β-TeO3
functional: r²SCAN
remark: without LO-TO splitting
top zone-centre optical mode: 847 cm⁻¹